Simulation summary

Task: estimate the HSE06 result for a (001) thin film of lutetium vanadate (about 8 Å thick, orientation given in the ordered crystal's axes, with sulfur in place of the outermost oxygen).
Answer: CBM depth below vacuum 5.3 eV

Q: What does optPBE-vdW give for a (110)-oriented surface of K2LiInAs2 (Cmce) (14.8 Å thick film)?
A: The CBM depth below vacuum is 3.1 eV.